Al2As5BGaIn (Cm), (001)-plane biaxial strain: +3%, cell clamped out of plane | MACE-MPA-0 (machine-learned potential) (remark: without LO-TO splitting) | top optical phonon 417 cm⁻¹
Br4Si (I-42m), under 1 GPa | PET-OMAD-S+D3(BJ) (machine-learned potential) | lowest optical phonon at the zone centre (negative if imaginary) 57.97 cm⁻¹
Ag3Au (I4/mmm) | DFT-LDA | density of states within about 0.2 eV of the Fermi level 0.270 states/eV per atom | mean Fermi velocity 12.61 10⁵ m/s
Ag2Cu2LaLuZn6 (Imm2) | r2SCAN meta-GGA (remark: without LO-TO splitting) | top optical phonon 234 cm⁻¹